{"formula": "LaNaO6Zr2", "sg": "Imm2, No. 44", "xc": "LAK", "calculated band gap [eV]": 4.42}